First-principles data

formula; symmetry; functional; bulk modulus B_0 [GPa]
Os2Mn; Cmcm; DFT-r2SCAN; 280
Ba7Ga3; P63mc; r2SCAN+rVV10; 13
In2MgSe4; Fd-3m; r2SCAN+rVV10; 61
Mo9FeCa10O40; I-4; r2SCAN+U; 85
IrIn3; Cmcm; DFT-r2SCAN; 101
SnCaAs; P4/nmm; DFT-PBEsol; 46
SnFe6K6Si17O48; P1; r2SCAN+U; 54
PbY2F8; C2/m; r2SCAN+rVV10; 98
Ti3NiSi3; C2/m; DFT-r2SCAN; 165
TaZr3C4; Cmmm; DFT-r2SCAN; 257
W8AlY7O32; Fmmm; r2SCAN+U; 193
Bi4InTi3Rb2; R-3m; DFT-PBEsol; 28